Simulation summary

According to r2SCAN+rVV10, single Pd atom on unsupported 1H-phase MoSe2 monolayer with a pore left by removing one Mo and its full shell of six Se (where it lands) (remark: this method missed its lab check) has a distance from the sheet's mid-plane of 0.08 Å. According to rev-vdW-DF2, one Ir atom on a free-standing pristine TaS2 monolayer with the trigonal prismatic 1H structure (at the transition state for passing through) has a distance from the sheet's mid-plane of 0.07 Å, a q_Bader(Ir) of -0.10 e, an atomic moment of iridium by Hirshfeld analysis of 0.00 μ_B, a net spin magnetization of 0 μ_B, a shortest Ir–S distance d_min of 2.30 Å and a shortest Ir–Ta distance d_min of 2.32 Å. At the r2SCAN+rVV10 level, single Y adatom on a free-standing pristine 1T-PtS2 monolayer (where it lands) (remark: this method missed its lab check) shows a distance from the sheet's mid-plane of 1.93 Å. According to r2SCAN+rVV10, one Au atom on free-standing pristine monolayer 1H-WSe2, at 4% biaxial tension (at the transition state for passing through) has a distance from the sheet's mid-plane of 2.08 Å, a q_Bader(Au) of -0.08 e, an atomic moment of gold by Hirshfeld analysis of 0.02 μ_B, a net spin magnetization of 1 μ_B, a shortest Au–Se distance d_min of 2.38 Å and a shortest Au–W distance d_min of 2.61 Å.